| Formula | Symmetry | System | lab value | Functional | Remark | Result |
|---|---|---|---|---|---|---|
| Ba3ZrTi2O9 | Pmm2 | at 3 GPa | - | rigid-ion Morse (force field) | doubtful | volume per atom 13.3 Å^3/atom |
| high tridymite (silicon(IV) oxide) | - | +3.6% [1-100]/[0001] shear strain | SiO2 (amorphous): electron mass 0.5 m_e (film, tunnelling effective mass, thermally grown thin oxide, Fowler-Nordheim tunnelling) | HSE06 | - | electron effective mass m* 0.60 m_e |
| SnNS3 | R-3, No. 148 | - | - | r2SCAN-L | - | computed band gap 0.00 eV |
| CrTiNbN3 | I4mm | - | - | SevenNet-0 (machine-learned potential) | not the ground state | lowest q = 0 optical phonon frequency ν_opt (minus sign if imaginary) 88.95 1/cm |
| ScAg2O4 | I41/a | -0.75% uniaxial strain along [001] | - | r²SCAN | - | unit-cell edge length a 5.757 Å; c lattice constant 9.739 Å; mass density 6.681 g/cm^3; average nearest-neighbour interatomic distance 2.088 Å; minimum distance from O to its nearest neighbors 2.066 Å; longest O–neighbour distance in the first coordination sphere 2.318 Å |
| BaCaSn2O6 | Amm2 | - | - | SevenNet-l3i5 (machine-learned potential) | - | E_f -2.13 eV atom⁻¹ |
| Cs2WO3 | P-62c, No. 190 | - | - | PBEsol | - | electron effective mass m* 1.97 m_e |
| BaSr3Pt4Te4 | C2/m, No. 12 | +0.5% [010] uniaxial strain | - | MACE-MPA-0 (machine-learned potential) | - | strain energy 0.113 meV/atom; σ_uniaxial (tensile > 0) 0.257 GPa |